| compound | symmetry | functional | mean Bader atomic volume of indium [Å3] | mean Bader atomic volume of titanium [Å3] | mean Bader atomic volume of bromine [Å3] |
|---|---|---|---|---|---|
| monoclinic Br6In3Ti | P21/c, #14 | r2SCAN+U+rVV10 | 29.9 | 10.5 | 35.6 |